[r2SCAN] scheelite-type SrMoO4 (space group I41/a): crystal density = 4.69 g/cm³, decomposition energy ΔEd (compound minus competing phases) = -256 meV atom⁻¹, cohesive energy = 5.90 eV per atom; vs observed: density 4.662 g/cm³ (scheelite)